When ordered Mg₀.₅Zn₀.₅O (P3m1) is calculated with MACE-MPA-0 (machine-learned potential), the energy relative to the Fmm2 structure is -9.090 meV/atom.

We ran LDA on w-BN (P63mc) (remark: doubtful: it includes the strain energy of another functional's geometry) and found that its energy relative to the Fmm2 structure is -48.21 meV/atom.